First-principles data

* NaRhSe2 (11-20) surface (R-3m, #166), 9.4 Å thick film: DFT (PBEsol) work function Φ 4.27 eV
* PdTe (R3m), (11-20) surface, 22.1 Å film: r2SCAN meta-GGA work function Φ 4.91 eV
* ZrNb2N (100) surface (P4/nmm, #129), 8.2 Å thick film: r2SCAN+SOC work function Φ 3.35 eV
* ZrCo2Ni4, (101) film, about 11 Å thick (on the ordered crystal's own axes): HSE06 hybrid DFT (remark: doubtful) work function Φ 4.53 eV
* PtAu3 (110) surface (P4/mmm, #123), 8.1 Å thick film: TM work function Φ 5.24 eV
* Ta6Ru5Rh (100) surface (C2/m, #12), 12.5 Å thick film: HSE06 hybrid DFT work function Φ 4.55 eV
* MoReS3Te (Pmn21), sheet, 2 layers: MS-B86bl (remark: doubtful) work function Φ 4.18 eV
* YScSi (100) surface (I4/mmm, #139), 6.3 Å thick film: r2SCAN meta-GGA work function Φ 3.35 eV
* Zr2NiGe2 (010) surface (C2/m, #12), 7.9 Å thick film: SG4 work function Φ 4.05 eV
* PtCu4 (101) surface (I4/mmm, #139), 10.8 Å thick film: BEEF-vdW work function Φ 4.92 eV
* BaCaCu2Si2 (P-3m1), (11-20) surface, 4.1 Å film: AM05 work function Φ 2.90 eV
* ZrIn2 (I41/amd), (001) surface, 20.3 Å film: r2SCAN meta-GGA work function Φ 3.84 eV
* La2CoSi (11-20) surface (R3m, #160), 8.1 Å thick film: DFT (PBEsol) work function Φ 3.18 eV
* Mg6RhAg2 (0001) surface (P-3m1, #164), 8.7 Å thick film: BEEF-vdW work function Φ 3.26 eV
* MgSc2Ni (110) surface (P4/mmm, #123), 9.0 Å thick film: DFT-LDA work function Φ 3.57 eV
* U2Co3Si (10-10) surface (P63/mmc, #194), 13.1 Å thick film: optPBE-vdW work function Φ 3.65 eV
* NbRhAl2, film, in (110) orientation,, ≈8-Å-thick layer with the outermost Al substituted by Co, indices in the ordered crystal's lattice basis: BLYP work function Φ 3.81 eV
* Ti2Ni2Al (P4/mbm), (100) surface, 6.7 Å film: r2SCAN meta-GGA work function Φ 3.94 eV
* Zr3Fe2Au, (101) film, about 9 Å thick (on the ordered crystal's own axes): DFT (PBEsol) work function Φ 3.90 eV
* MgY2Au, film, in (110) orientation,, approximately 8 Å thick, with Hg on the outermost Au sites: v2-sregTM work function Φ 3.94 eV
* HfZr2Ti2N5 (001) surface (Immm, #71), 15.6 Å thick film: HSE06 hybrid DFT work function Φ 3.24 eV
* ScTe3 (Cmcm, #63), two-dimensional (2D) nanosheet, 2-layer-thick film: rVV10 work function Φ 4.84 eV
* Sc2Pt2Ga, film, in (100) orientation,, thickness ≈ 8 Å, indices referred to the ordered cell: DFT (PBEsol) work function Φ 4.25 eV
* AgAl (100) surface (P4/nmm, #129), 7.1 Å thick film: TASK work function Φ 3.67 eV
* Zr2TiMoSe8 (C2/m, #12), two-dimensional (2D) nanosheet, 1L nanosheet: r2SCAN meta-GGA work function Φ 5.38 eV
* TiNiAs (Pnma), (001) surface, 10.6 Å film: MS1 work function Φ 3.79 eV
* TiW2 (I4/mmm), (101) surface, 11.9 Å film: DFT-LDA work function Φ 4.30 eV
* Ni3CuSn3 (Cm), (010) surface, 10.1 Å film: r2SCAN+rVV10 work function Φ 4.64 eV
* LaIr4Ge6 (I-42m), (001) surface, 8.9 Å film: HSE06 hybrid DFT work function Φ 4.73 eV
* Ta2W3Mo2 (0001) surface (R-3m, #166), 12.9 Å thick film: r2SCAN+SOC work function Φ 4.10 eV
* Sc2NiAl (110) surface (P4/mmm, #123), 11.3 Å thick film: mBEEF work function Φ 3.83 eV
* Co2PtNi4 (010) surface (Imm2, #44), 8.7 Å thick film: DFT (PBEsol) work function Φ 4.99 eV